| Crystal | Space group | Method | Offset of the lowest direct bandgap above the fundamental bandgap (HSE06 hybrid functional with spin–orbit interaction) [eV] | Decrease in the HSE06 bandgap on including SOC [eV] |
|---|---|---|---|---|
| Tl2CdGeS4 | I-42m | HSE06 with spin-orbit coupling | 0.00 | 0.22 |